First-principles data

[r²SCAN] γ-TiAl [P4/mmm], at 6 GPa: DOS within ~0.2 eV of EF = 0.778 states/eV per atom, average band velocity magnitude at EF = 4.167 10⁵ m/s, Drude ħω_p (rms average over x, y and z) = 5.128 eV, ab-plane unscreened plasma frequency = 5.315 eV, bare c-axis plasma frequency ωp,c = 4.732 eV, direction-averaged resistivity scaling figure of merit (ρ0λ) = 8.865 10⁻¹⁶ Ω m²
[r²SCAN] TaCr2 [P63/mmc] (remark: without LO-TO splitting): highest optical phonon frequency at Γ = 393 cm^-1
[r²SCAN] Hf2W2AlC3 [P-3m1]: DOS within ~0.4 eV of EF = 0.307 states/eV per atom
[PBE] Si2GeSn [P3m1], biaxial ε∥ = +1.5%, (0001) plane: cell volume per atom = 26 Å3/atom
[PBE] AgCuBr2 [R3m], +1.5% uniaxial strain along [0001]: electron band mass = 0.14 m₀
[PBE+D3(BJ)] SnSe2 [P-3m1], in the unit cell of SnS2: calculated minimum direct band gap = 1.207 eV [experiment: unstrained SnSe2 (CdI2 type, P-3m1): smallest direct gap 1.97 eV (single crystal, 77 K, allowed direct transitions, optical absorption edge)]
[MACE-MPA-0 (machine-learned potential)] Ba2SrTi3O9 [P3m1], biaxial ε∥ = +0.75%, (001) plane (remark: doubtful: the cells may differ in a second way, such as a distortion that only some of them made, so their differences needn't come from the stated change): strain-induced change in total energy = 0.950 meV/atom, mean in-plane normal stress in the tension-positive convention = 1.926 GPa
[LDA] Si3As4 [P-43m]: calculated minimum direct band gap = 0.555 eV
[WC] YNi2Ge2 [I4/mmm] (remark: doubtful: it includes the strain energy of another functional's geometry): formation energy per atom = -0.7 eV per atom
[PBE] monoclinic Cr3Se4, +2% strain along the [010] axis, no transverse cell relaxation: magnetic moment = 1.4 μB per atom
[PET-MAD-S 1.6 (machine-learned potential)] Si5C3 [Pm], -1% uniaxial strain along [100]: strain-induced change in total energy = 1.293 meV/atom, uniaxial stress (tension positive) = -3.139 GPa
[SevenNet-l3i5 (machine-learned potential)] Na2TaSbO6 [R-3]: formation energy per atom = -2.1 eV per atom